DFT results

compound & space group & system & method & energy relative to the unstrained cell [meV/atom] & mean in-plane stress, positive in tension [GPa] \\
\hline
D019 Ti3Ga & P63/mmc & -1.5% biaxial strain in the (0001) plane & PET-OMat-S (machine-learned potential) & 5.929 & -3.866 \\